r2SCAN predicts that tetragonal Ni₈Bi₈SI (space group P4) has an interband ε2 at 3 eV of 14 and an interband ε2 at 5 eV of 8.4.
r²SCAN+rVV10 gives triclinic C₁₉H₁₅O₂P (space group P1̄) a Vzz at the P nucleus of -13.1 ×10²¹ V/m² and an asymmetry parameter η of the P EFG tensor of 0.08.
r²SCAN shifted to the HSE06 gap predicts that Rb3In3SnO8 (space group R-3m) has a direct absorption edge (α = 1 μm⁻¹) of 4.16 eV, a calculated absorption onset relative to the band gap of 0.44 eV, a direct absorption edge (α = 10 μm⁻¹) of 4.80 eV, an α_dir(589 nm) of 0.00 per μm and an ideal solar conversion efficiency of a 0.5 micron thick PV cell without phonon-assisted absorption of 0.0 %.
r²SCAN+U gives LiMgMoCl6 (space group P-31c) a formation energy relative to the convex hull of 12 meV/atom and a ρ of 2.83 g/cm3.
r²SCAN+rVV10 predicts that H10B2N2 (space group Pc) has a hole effective mass along the b axis of 1.3 m_e, a mh* (3° from c) of 2.6 m_e and an effective hole mass along a direction tilted 3° from the normal to the b–c plane of 24 m_e.
r²SCAN+U+rVV10 predicts that monoclinic PbMnI₄ (space group C2/m) has an average Bader volume per Pb atom of 26.4 Å^3, an average Bader volume per Mn atom of 14.1 Å^3 and an average Bader volume per I atom of 47.2 Å^3.
r²SCAN+rVV10 predicts that orthorhombic Cs₂LiP (space group Cmcm) has a CBM effective mass of 0.27 m_e.
r²SCAN+rVV10 gives triclinic C₄H₆AgN₃O₃S (space group P1̄) a C45 of -1.1 GPa, a C46 of 2.7 GPa and a C56 of 0.0 GPa.
r²SCAN+rVV10 predicts that monoclinic La₄As₂TeSe (space group P2/m) has a resistivity–mean free path product along the worst axis of 25.1 ×10⁻¹⁶ Ω m².
r2SCAN predicts that monoclinic Pd₈CuSi₂ (space group C2/m) has a resistivity–mean free path product along the worst axis of 15.9 ×10⁻¹⁶ Ω m².
r2SCAN predicts that orthorhombic LaAl (space group Pbcm) has a resistivity–mean free path product along the worst axis of 73.7 ×10⁻¹⁶ Ω m².
r2SCAN predicts that orthorhombic BaMgGa₂ (space group Pnma) has an enthalpy of formation of -0.43 eV/atom.
r²SCAN+rVV10 gives orthorhombic GeVTe₄ (space group Cmc2₁) a C44 of 19.7 GPa, a C55 of 24.5 GPa and a C66 of 14.1 GPa.
r2SCAN predicts that monoclinic Ca₂Rh (space group C2/m) has an average volume per atom of 26.7 Å³/atom.
r²SCAN+U gives orthorhombic Mn₂HfTaO₈ (space group Cmmm) a D(EF) with spin-orbit interaction of 0.15 per eV per atom.
r²SCAN+rVV10 gives tetragonal Tl₂Ac₂Ti₃O₁₀ (space group I4/mmm) a nearest-neighbour Ti–O distance of 1.74 Å, a nearest-neighbour Ac–O distance of 2.61 Å and a nearest-neighbour Tl–O distance of 2.80 Å.